Computed values

the aqueous equilibrium [Ti(C2H4NO2)2(OH)2] ⇌ [TiO(C2H4NO2)2(OH)]⁻ + H⁺, ligand, in any protonation state: glycinate
functional: ωB97M-V/SMD//B3LYP-D4 with 12 explicit outer waters plus a DLPNO-CCSD(T) correction found without them
remark: the same calculation in ωB97M-V/SMD missed its lab check; the method's mean absolute error on like measurements is 1.9 log units
−log₁₀ K_a (T = 25 °C): -0.6

clean rutile TiO2 (110) surface, ordered monolayer of the carboxylic acid C19H38O2 (R-COOH → RCOO* + H*, R = octadecyl, H* on a surface anion)
functional: r2SCAN+rVV10 on rev-vdW-DF2 geometries
remark: this kind of calculation missed its lab check; sensitive to the slab's thickness; at one density or more, not every molecule is bonded to the surface; at one density or more, protons moved, so the layer isn't quite the equation's product
optimal packing density among 2.61, 3.49 and 5.23 (lowest energy per molecule): 2.61 molecules/nm²

S-for-Si substitution at the CSL interface of tetragonal WSi2(110) and TiN(111) (N-terminated), 1 solute per 0.71 nm², 4:9 surface unit cell match, twist angle 0.2°, TiN strain 1.2% and 0.4%
functional: DFT-r2SCAN
remark: not checked against measurements; an idealized interface, with no sites tried inside the TiN
impurity segregation energy at the most favourable site with respect to a substitutional lattice site in bulk WSi2 (negative = exothermic): -1.71 eV

theta-Al2O3 in C2/m, #12, Mg-for-Al substitution (Mg_Al), S = 1/2 center of charge 0 and roughly C1 symmetry, on the Al site coordinated by 6 O at 1.93 Å on average
functional: DFT-HSE06
remark: HSE06, which gave the structure, may spread the hole too far
total net spin on aluminum atoms: -0.01 electrons
total net spin on magnesium atoms: 0.00 electrons
total net spin on oxygen atoms: 1.02 electrons

C in Fd-3m, Al on C's site, charge +1, 2 unpaired electrons
functional: r2SCAN + T-matrix
remark: not checked against measurements; leaves out scattering by the defect's spin or reorientation; rough, as its spin state depends on the k-points; sensitive to a small gap between the defect's levels
lowest frequency of resonant phonon scattering, identified from phase shifts, sharp or broad: 11 THz

the aqueous oxidation of the Si-Si bond of SiH3-SiH3 (a cluster model of silicon) by H2O2, no further explicit waters, etchant at 1 mol/L, one-step oxidation
functional: LC-ωPBE-D3(BJ)/SMD//B3LYP-D4
remark: this method missed its lab check; the change with temperature is unreliable
log10 of the pseudo-first-order Eyring rate constant per bond in s⁻¹ at 80 °C and 1 mol/L etchant: -14.1

non-crystalline In–Ga–Zn oxide with [In]:[Ga]:[Zn] = 4:1:1, O atom (bonded to 4 In; to 3 In without the defect; 3.51 Å from the defect) at an O vacancy (charge 0; the missing O was bonded to 3 In; nearest metals In at 1.5 Å, In at 2.3 Å, In at 2.8 Å, In at 3.8 Å and In at 3.9 Å)
functional: DFT-r2SCAN
remark: such values missed their lab check; a learned potential made the glass; includes a lasting rearrangement of the glass
¹⁷O quadrupolar coupling constant C_Q: 3.04 MHz
asymmetry parameter of the nuclear quadrupole interaction: 0.47

vacuum-separated HfO2 (010) slab containing 2 cation planes and constructed from the non-centrosymmetric orthorhombic structure (space group Pca2_1), polar axis along c, 2 O per surface replaced by 2 F each, per 26 Å² cell
functional: HSE06 on r2SCAN+rVV10 geometries
remark: not checked against measurements; it may have no barrier to the lower form; only metastable; the k-mesh can miss a band edge
mean electron affinity χ of the two faces, referenced to the bulk conduction band minimum: 4.76 eV

Al2O3 on GaAs(001) with Ga termination, Ga atom (bonded to 1 O at 1.82 Å and 2 As at 2.37 to 2.38 Å; 0.0 Å from the defect's centre; 0.9 Å into the GaAs from the interface) at a Ga dangling bond (backed by two As and one O) (charge +1; 0.9 Å into the GaAs from the interface) in a stack
functional: r2SCAN ΔSCF on HSE06 geometries
remark: atoms' shifts narrowly missed their lab check; one small model of the interface
ΔBE (Ga 2p, same atom, with defect minus without): 0.96 eV

gas-phase reaction Ir(OH)3F3 + H2O → Ir(OH)4F2 + HF
functional: ωB97X-D3(BJ)
reacting Ir-F bond length in reactant 1: 1.89 Å
Mayer bond order (MBO) of the reactive Ir–F bond in the first reactant: 0.78
net charge on the Ir atom in reactant 1 by Hirshfeld partitioning: 0.76 e
reacting H-O bond distance in reactant 2: 0.96 Å
Mayer bond index for the H-O bond that reacts in the second reactant: 1.00

Al(CH3CH(CH2)CH3)Cp adsorbed on Al-terminated NiAl(100)
functional: RPBE//rev-vdW-DF2
remark: the same calculation in rev-vdW-DF2 missed its lab check; an adsorbate's ring lies on the surface, and has nearly left its metal; some starts fell apart, so it may be short-lived
formation energy w.r.t. Al(s) + CH4(g) + H2(g): 8.70 eV

amorphous ternary oxide containing gallium and zinc in a mole ratio of 2 to 1, O atom (bonded to 2 Ga and 1 Zn; 2.82 Å from the defect) at interstitial H (charge -1; as H on metal; nearest metals Ga at 1.6 Å, Zn at 1.8 Å, Ga at 2.9 Å, Ga at 3.2 Å and Zn at 3.2 Å)
functional: HSE06 on r2SCAN geometries
remark: such values missed their lab check; a learned potential made the glass; usually not the lowest form at this charge
¹⁷O quadrupolar coupling constant C_Q: 5.28 MHz

alpha-quartz SiO2 in P3221, Al on Si's site next to Zr on Si's site, net spin 1 μB at charge 0 and 0 μB at charge -1
functional: HISS
remark: the pair isn't bound at some charges; such values missed their lab check
Franck–Condon relaxation energy in charge state 0 after a vertical transition from charge state -1: 1.46 eV
S_HR in charge state 0, from the geometry of charge state -1: 41
accepting-mode phonon energy ħΩ for charge state 0, along the 0/-1 configuration coordinate: 30 meV
Franck–Condon relaxation energy in charge state -1 after a vertical transition from charge state 0: 1.71 eV
S_HR in charge state -1, from the geometry of charge state 0: 42
accepting-mode phonon energy ħΩ for charge state -1, along the 0/-1 configuration coordinate: 35 meV

the aqueous cleavage of the Si-O bond of Si(OH)2-O in the ring Si(OH)2O(SiH2O)2 (a cluster model of strained SiO2) by F⁻ with NH4⁺, 3 further explicit waters, etchant at 1 mol/L, its parts already together, associative path
functional: ωB97M-V/C-PCM//B3LYP-D4
remark: this method missed its lab check
Gibbs energy change ΔG for forming the prereaction complex from the separated reactants at 25 °C: 11.7 kJ/mol
ΔG of TS1 for Si-F bond formation at 25 °C with respect to the separate reactants: 34.0 kJ/mol
Gibbs free energy of the intermediate (adduct) relative to the separated reactants at 25 °C: 16.4 kJ/mol
Gibbs free energy change ΔG on going from the separated reactants to the second TS (Si–O scission) at 25 °C: 41.2 kJ/mol
G_rel of the product complex (25 °C, reference: infinitely separated reactants): 8.7 kJ/mol

near-interface N vacancy with incorporated F in the Si3N4/Si(001) stack, 2.1 Å deep in a-Si3N4, measured from interface 1
functional: HISS
remark: one site in one model; one charge is only metastable; includes a wider rearrangement of the stack; the defect moves or rebonds away from this site; the same calculation in HSE06 missed its lab check
defect level (0/-1) above E_V of silicon: 2.91 eV
defect level (0/-2) above E_V of silicon: 2.79 eV

cubic Sc2O3 in Ia-3, F on O's site next to N on O's site, in its lowest form at each charge
functional: DFT-r2SCAN
remark: not checked against measurements
algebraically smallest eigenvalue of P_ij, the elastic dipole tensor, in the 0 charge state (positive if the crystal expands): 2.8 eV
P_2 (q = 0), elastic dipole tensor eigenvalue with P_1 ≤ P_2 ≤ P_3 (positive for expansion): 3.6 eV
highest principal component of the elastic dipole tensor, P_max (charge state 0, positive for expansion of the host): 5.3 eV

aqueous-phase Si–O bond cleavage by H2O, aided by NH3, in the SiO_xN_y model cluster Si(NH2)3-OSiH3, associative attack at 1 molar etchant, with 3 more water molecules included explicitly
functional: ωB97M-V/SMD//B3LYP-D4
remark: this method missed its lab check
electronic energy of the post-reactive complex measured from the reactants at infinite separation: -89.2 kJ/mol

TiSi in Pnma, #62, Al-for-Ti substitution (Al_Ti), rich limits from the elemental reference phases or the onset of spontaneous vacancy formation, neglecting secondary compound phases
functional: PBEsol on r2SCAN geometries
remark: not checked against measurements
heat of solution of bulk aluminum at the Ti-rich limit: 2.76 eV
heat of solution of bulk aluminum at the Si-rich limit: 1.05 eV

Sn at the coincidence interface of Rh(111) with β-Si3N4(0001), most stable site, one solute atom per 1.56 nm², matched at 25:3 surface cells, rotated by 30°, Si3N4 strained by 2% and 2%
functional: DFT-r2SCAN
remark: an idealized interface, with no sites tried inside the Si3N4
distance from the Sn solute to the nearest Rh atom: 2.56 Å
distance from the Sn solute to the nearest N atom: 3.19 Å
Bader charge of the tin solute: 0.90 e
Voronoi atomic volume of segregated Sn: 15.8 Å3

amorphous In2O3, In atom (bonded to 6 O; 2.82 Å from the defect) at interstitial H (charge +1; as a hydroxyl; nearest metals In at 2.6 Å, In at 2.7 Å, In at 2.8 Å, In at 2.9 Å and In at 2.9 Å)
functional: LAK on r2SCAN geometries
remark: such values missed their lab check, which had only other elements; a learned potential made the glass
C_Q (e²qQ/h) of ¹¹⁵In: 184 MHz

4H-SiC in P63mc, vacancy of C next to a vacancy of Si, in its lowest form at each charge
functional: DFT-HSE06
remark: not checked against measurements
relaxation volume (charge state -1, electron reservoir at the VBM): -0.5 Å3
relaxation volume of the defect with charge -1, electron chemical potential at the CBM: -0.9 Å3
linear strain dependence of the formation energy under in-plane biaxial tension on (001), defect charge -1, Fermi level pinned at the valence band edge: 93 meV/%
minimum ∂E_form/∂ε over orientations, uniaxial tension along [100] with lateral relaxation, charge state -1, Fermi level at E_v: -9 meV/%
max ∂E_form/∂ε for [100] uniaxial stress, tension positive, maximum taken over orientations, charge state q = -1, ε_F = VBM: 60 meV/%

AlTi2C in P6_3/mmc, #194, MAX phase, shear system (0001)[2-1-10], all other stress components held at zero
functional: DFT-r2SCAN
modulus of rigidity at low strain: 119 GPa

Al3Ru2 in I4/mmm, #139, C–vacancy defect pair (C_i–V_Ru)
functional: PBEsol + defect scattering theory
remark: not checked against measurements; only metastable, as the same atoms are lower as a pair
average residual resistivity per at.% over crystal directions, dilute limit: 69.4 μΩ cm per at.%

a Si dangling bond (backed by three C) with added SH near the interface of Al2O3 on 4H-SiC(0001), 0.9 Å into the 4H-SiC from interface 1, the Si face, (0001), of 4H-SiC against Al2O3
functional: DFT-HSE06
remark: one site in one model; shallow levels aren't counted; a lower structure may be missing; the passivant also bonds to other atoms; the passivant doesn't stay bonded at the defect; the defect moves or rebonds away from this site; a nearby site is lower; a lower state of another sort isn't counted; its depth differs with its charge
stable charge state q at E_F = E_V (4H-SiC): 2 e
stable charge q for a Fermi energy at the 4H-SiC conduction-band edge: 0.00 e

α-quartz GeO2 in P3121, vacancy of Ge next to a vacancy of O, charge +1, spin 1/2, about C1 symmetry, nucleus: Ge with 4 O at 1.74 to 1.77 Å, 1.77 Å from the atom with the most spin
functional: PBEsol on HSE06 geometries
⁷³Ge quadrupolar coupling constant: 12.4 MHz
local spin population from Voronoi analysis: -0.005 electrons

adsorbed SiH3SiH2 on tetragonal MoSi2(112) (Si termination, 5.6 I/nm² preadsorbed), cell cross-section 1.24 nm^2
functional: rev-vdW-DF2
remark: this method missed its lab check on clean surfaces; the surface itself rearranges; the layer rearranges into a higher form than its reference, and a lower one may exist; the search may have missed a lower arrangement of the layer
formation energy ΔE_f with respect to gaseous SiH4 and H2: -0.09 eV
change in E_ads with respect to the pristine surface (positive = less strongly bound): 0.82 eV

gaseous Nb(SiMe3)Cl4, name: tetrachloro(trimethylsilyl)niobium
functional: r2SCAN-D4//ωB97X-D3(BJ)
remark: not checked against measurements
vertical ionization energy: 8.43 eV
adiabatic ionization energy (rearranged cation): 6.76 eV
vertical electron affinity: 1.93 eV
electron affinity E(optimized neutral) − E(optimized anion): 2.47 eV
vertical detachment energy (VDE) of the anion: 2.76 eV

the gas-phase ligand exchange Rh(acac)(cod) + AlI3 → Rh(cod)I + Al(acac)I2, acac: acetylacetonate, cod: 1,5-cyclooctadiene
functional: ωB97X-D3(BJ)
TS entropy at 298 K and 1 bar relative to separated reactants (singlet pathway, step 1 of 2): -195.0 J/(mol K)
vibrational zero-point term in H(TS) − H(separated reactants) for elementary step 1 of 2 along the singlet route: -0.6 kJ/mol

clean cubic TaN(100) in a distorted geometry, O atom (bonded to C, and to Ta of the surface) of intact adsorbed acetone, at a coverage of 0.65/nm²
functional: r2SCAN+rVV10
remark: the thin slab distorts; the surface is metastable, as it has a lower form
d(O–C): 1.49 Å
distance from adsorbate O to the bonded surface Ta atom: 1.91 Å
height relative to the topmost heavy atom of the surface before adsorption: 1.4 Å

Si(100)-2×1 surface with one OH and one H per dimer and all OH groups aligned on one side of the row, reaction O-H* + O-SiH(NMe2)2* → (O)2SiH(NMe2)* + HNMe2 (later ligand exchange; following O-H* + SiH(NMe2)3 → O-SiH(NMe2)2* + HNMe2; the grafted Si is bonded to one O of the surface), slab area 1.18 nm² per cell
functional: RPBE//r2SCAN+rVV10
remark: r2SCAN+rVV10 missed its lab check on barriers; may be largely strain
activation energy E_a: 0.86 eV
E(TS) − E(adsorbed products): 0.90 eV

the reaction Ni(CH2CHCH2)2* → Ni(CH2CHCH2)* + CH2CHCH2* on Ni-terminated δ-Ni2Si(100) (axes b < a < c) precovered with 2.9 N(CH3)2 per nm², 1.05 nm² cell
functional: optB88-vdW//rev-vdW-DF2
remark: the same calculation in rev-vdW-DF2 missed its lab check on clean surfaces' barriers; the layer rearranges into a higher form than its reference, and a lower one may exist; an adsorbed state may be short-lived; DFT didn't follow the whole path
E_TS − E_IS, with the adsorbed reactant as initial state: 0.34 eV

m-HfO2(-111) fluorinated to 18.3 F per nm², reaction Hf* + F* + CH3COOH(g) → Hf(CH3COO)* + HF(g) at a top Hf atom (originally bonded to 6 F; already out on the surface, 6.3 Å from its lattice site), rebuilt surface, 1.31 nm² simulation cell
functional: RPBE//r2SCAN+rVV10
remark: not checked against measurements; the surface has many rebuilt forms, and lower ones may exist; the surface is metastable, as it has a lower form
ΔE_rxn for the ligand-uptake step: 0.61 eV